Within r2SCAN+rVV10, Fr2PbS3 (space group C2/m, #12) is found to have a mean Bader atomic volume of francium of 44.6 Å^3, a mean Bader atomic volume of lead of 23.7 Å^3 and a mean Bader atomic volume of sulfur of 38.1 Å^3. Nb6Mo5Ir (space group Immm) was studied in r²SCAN, where its elastic constant C44 equals 76.9 GPa, its elastic constant C55 equals 140 GPa and its elastic constant C66 equals 79.3 GPa. Within r²SCAN, NaMg3(HPO4)2(PO4) (space group C2/c, #15) is found to have a calculated Eg of 6.3 eV. Within r²SCAN, Ac3AlVS7 (space group P63, #173) is found to have a magnitude of the spin contribution to the vanadium magnetic moment in the presence of SOC of 2.30 μ_B. TlYMgBr6 (space group P-31c, #163) was studied in HSE, where its calculated minimum vertical gap between the valence and conduction bands equals 4.48 eV, its calculated band gap in the presence of spin-orbit coupling equals 4.30 eV and its calculated spin-orbit-corrected direct band-gap energy equals 4.30 eV. NiTeSe2 (space group P21, #4) was studied in r2SCAN+rVV10, where its hole effective mass mh* at 14° from the (100) normal equals 0.72 m_e, its hole effective mass along the b axis equals 2.0 m_e and its hole mass 14° off the c-axis equals 3.1 m_e. Within r²SCAN, Ni2PtGe4 (space group R-3m, #166) is found to have a NN Ni–Ge separation of 2.38 angstrom and a NN Ni–Pt separation of 2.57 angstrom. Within r2SCAN+rVV10, C8H7N3OS (space group P21/c, #14) is found to have an E_form of -0.1 eV/atom. Within r2SCAN shifted to the HSE06 gap, GdCmV2O8 (space group I-4m2, #119) is found to have a static refractive index n(0) of 2.05, an electronic contribution to the dielectric constant of 4.19, a n at 589 nm of 2.10, a long-wavelength refractive-index anisotropy of 0.147, a Δn(589 nm) of 0.158 and an Abbe number Vd of 29. Ni3Pt (space group Pmm2) was studied in r²SCAN, where its Ni–Ni nearest-neighbor distance equals 2.51 angstrom and its NN Ni–Pt separation equals 2.55 angstrom. Within r²SCAN, CuMnScSe3 (space group P21/m, #11) is found to have a n(Cu 3d) per atom summed over filled states of 9.7, a mean energy of the filled copper 3d states measured from the valence band edge of -2.70 eV, a n(Mn 3d) per atom summed over filled states of 5.3, a mean energy of the filled manganese 3d states measured from the valence band edge of -3.72 eV, a n(Sc 3d) per atom summed over filled states of 1.7 and a n(Se 4p) per atom summed over filled states of 4.9. RbLaSeS (space group R3m, #160) was studied in r2SCAN+rVV10 shifted to the HSE06 gap, where its static refractive index n(0) equals 2.17, its electronic contribution to the dielectric constant equals 4.73, its n at 589 nm equals 2.29, its long-wavelength refractive-index anisotropy equals 0.109, its Δn(589 nm) equals 0.140 and its Abbe number Vd equals 13.